Computed values

| compound | theory | result |
|---|---|---|
| P-4m2 InGaSb2(100) [zincblende (110)] on P213 ZrOS(110) | r2SCAN+rVV10 with HSE06 band edges | valence band discontinuity ΔEv (positive if higher in InGaSb2) 2.31 eV; conduction band discontinuity ΔEc (positive if higher in InGaSb2) -1.06 eV |
| Si(001) covered by CaSi, with Y segregated at the interface | r²SCAN | γ_int 0.31 J/m2 |